DFT results

## HfWO5 [Pm, No. 6], -3% (010) biaxial strain, out-of-plane dimension fixed
DFT-PBEsol results
mean distance to the nearest neighbour: 1.887 Å
shortest distance from W to its first shell of neighbours: 1.774 Å

## Hf2TiS6, two-dimensional crystal
DFT-PBEsol results
mean distance to the nearest neighbour: 2.467 Å
height between the outermost atoms: 2.954 Å
lattice constant a: 3.529 Å
lattice constant b: 18.31 Å
mean distance from the Ti site to its 6 nearest neighbours: 2.435 Å

## MnFePd3Ni3 [P4mm, No. 99], -1.5% (001) biaxial strain, out-of-plane dimension fixed
DFT-PBEsol results
mean distance to the nearest neighbour: 2.494 Å
shortest distance from Ni to its first shell of neighbours: 2.409 Å
longest distance from Ni to its first shell of neighbours: 2.595 Å

## CaF2 [Fm-3m, No. 225], +1% (111) biaxial strain, out-of-plane dimension fixed
DFT (LDA) results
mean distance to the nearest neighbour: 2.311 Å
shortest distance from Ca to its first shell of neighbours: 2.311 Å
longest distance from Ca to its first shell of neighbours: 2.325 Å